When elimination of neutral N$_2$ from gaseous Cr(CO)$_5$(N$_2$)⁻ (a loosely bound anionic complex) to form Cr(CO)$_5$⁻ is calculated with ωB97M-V//ωB97X-D3(BJ) (remark: not checked against measurements), the D(0 K) is 0.04 eV. We ran ωB97M-V//ωB97X-D3(BJ) on the gas-phase dissociation VHEt3⁻ → VEt3 + H⁻ (remark: not checked against measurements) and found that its D(0 K) is 3.08 eV. When the gas-phase dissociation MnEt(CO)5⁻ → Mn(CO)5 + C2H5⁻ is calculated with ωB97M-V//ωB97X-D3(BJ) (remark: not checked against measurements), the D(0 K) is 2.46 eV. We ran ωB97M-V//ωB97X-D3(BJ) on loss of NiPr$_2$ from gas-phase AsCl$_2$(NiPr$_2$)⁺ to form AsCl$_2$⁺ (remark: not checked against measurements; the ion is at best metastable) and found that its D(0 K) is 3.14 eV. When the gas-phase dissociation TiF(NMe2)⁺ → TiF + NMe2⁺ (rearranged) is calculated with ωB97M-V//ωB97X-D3(BJ) (remark: not checked against measurements), the D(0 K) is 2.70 eV. When the gas-phase dissociation CoCp(C2Me2)(CO)⁻ (rearranged) → CoCp(CO)⁻ + MeC≡CMe (C2Me2: 2-butyne) is calculated with ωB97M-V//ωB97X-D3(BJ) (remark: not checked against measurements; the double hybrid and the other functionals disagree; spin-contaminated), the D(0 K) is 0.83 eV. When the dissociation of Cr(CO)$_4$(PF$_3$)⁺ into Cr(CO)$_4$ and PF$_3$⁺ in the gas phase is calculated with ωB97M-V//ωB97X-D3(BJ) (remark: not checked against measurements; far from the other functionals; a ground state's spin is unsure), the D(0 K) is 5.34 eV. We ran ωB97M-V//ωB97X-D3(BJ) on the gas-phase dissociation ScCp2(SiH3)⁺ (rearranged) → ScCp(SiH3) + Cp⁺ (remark: not checked against measurements) and found that its D(0 K) is 5.65 eV. When the gas-phase dissociation TiCl3(hfac)⁻ → TiCl3⁻ + hfac (hfac: hexafluoroacetylacetonato) is calculated with ωB97M-V//ωB97X-D3(BJ) (remark: not checked against measurements; far from the other functionals), the D(0 K) is 4.61 eV. We ran ωB97M-V//ωB97X-D3(BJ) on the gas-phase dissociation Mn(EtCp)(OH)⁺ → Mn(EtCp) + OH⁺ (remark: not checked against measurements) and found that its D(0 K) is 9.84 eV. We ran ωB97M-V//ωB97X-D3(BJ) on the gas-phase dissociation GaMe3(py)⁻ → GaMe2(py) + CH3⁻ (py: pyridine) (remark: not checked against measurements) and found that its D(0 K) is 3.60 eV. When the gas-phase dissociation MnCp(CO)(PH3)⁺ → MnCp(PH3)⁺ + CO is calculated with ωB97M-V//ωB97X-D3(BJ) (remark: not checked against measurements; a ground state's spin is unsure), the D(0 K) is 0.32 eV. We ran ωB97M-V//ωB97X-D3(BJ) on the gas-phase dissociation TeMe(OSiMe3)⁻ → TeMe + OSiMe3⁻ (remark: not checked against measurements) and found that its D(0 K) is 0.68 eV. When the gas-phase dissociation CoH(iPr-amd)⁻ → CoH + iPr-amd⁻ (iPr-amd: N,N'-diisopropylacetamidinato) is calculated with ωB97M-V//ωB97X-D3(BJ) (remark: not checked against measurements), the D(0 K) is 2.29 eV. When the gas-phase dissociation Sc(OH)(OiPr)2⁺ → Sc(OH)(OiPr) + OiPr⁺ (rearranged) is calculated with ωB97M-V//ωB97X-D3(BJ) (remark: not checked against measurements), the D(0 K) is 1.79 eV. We ran ωB97M-V//ωB97X-D3(BJ) on the dissociation of Cr(CO)$_5$(PH$_3$)⁺ into Cr(CO)$_5$ and PH$_3$⁺ in the gas phase (remark: not checked against measurements; far from the other functionals; the double hybrid and the other functionals disagree) and found that its D(0 K) is 4.00 eV. When the gas-phase dissociation Sn(hmds)(OH)⁻ → Sn(hmds) + OH⁻ (hmds: bis(trimethylsilyl)amido) is calculated with ωB97M-V//ωB97X-D3(BJ) (remark: not checked against measurements), the D(0 K) is 3.19 eV. When the reaction BCl$_2$(NC$_4$H$_8$)⁺(g) → BCl(NC$_4$H$_8$)⁺(g) + Cl(g) (ligand: pyrrolidino) is calculated with ωB97M-V//ωB97X-D3(BJ) (remark: not checked against measurements), the D(0 K) is 2.57 eV. We ran ωB97M-V//ωB97X-D3(BJ) on the gas-phase dissociation SeMe(OSiMe3)⁺ → SeMe⁺ + OSiMe3 (remark: not checked against measurements) and found that its D(0 K) is 3.90 eV. We ran ωB97M-V//ωB97X-D3(BJ) on the gas-phase dissociation NbF5(SMe2)⁺ (in loosely held pieces) → NbF4(SMe2)⁺ + F (remark: not checked against measurements) and found that its D(0 K) is 3.35 eV. We ran ωB97M-V//ωB97X-D3(BJ) on the gas-phase dissociation ScH(NMe2)2⁺ → ScH(NMe2)⁺ + NMe2 (remark: not checked against measurements) and found that its D(0 K) is 2.18 eV. When the gas-phase dissociation CoCp(C2Me2)(CO)⁺ → CoCp(CO)⁺ + MeC≡CMe (C2Me2: 2-butyne) is calculated with ωB97M-V//ωB97X-D3(BJ) (remark: not checked against measurements; the double hybrid and the other functionals disagree; a ground state's spin is unsure), the D(0 K) is 1.72 eV. We ran ωB97M-V//ωB97X-D3(BJ) on the gas-phase dissociation Co(SiH3)(CO)3⁺ (rearranged) → Co(SiH3)(CO)2⁺ (rearranged) + CO (remark: not checked against measurements; unsure, as CCSD(T) disagrees; the double hybrid and the other functionals disagree) and found that its D(0 K) is 1.03 eV. When the gas-phase dissociation Sc(OEt)3⁺ → Sc(OEt)2 + OEt⁺ (rearranged) is calculated with ωB97M-V//ωB97X-D3(BJ) (remark: not checked against measurements), the D(0 K) is 2.40 eV.